pre-reactive complex for gas-phase ligand exchange between YCl$_3$ and SiH$_2$Cl$_2$ to form YHCl$_2$ and SiHCl$_3$, S = 0 / ωB97X-D3(BJ) / Y-Cl distance (bond that the reaction breaks) 2.46 Å / Y-Cl Mayer bond order (bond that the reaction breaks) 0.95 / Si-H distance (bond that the reaction breaks) 1.47 Å / Si-H Mayer bond order (bond that the reaction breaks) 0.96 / Y-H distance (bond that the reaction forms) 4.06 Å / Y-H Mayer bond order (bond that the reaction forms) 0.00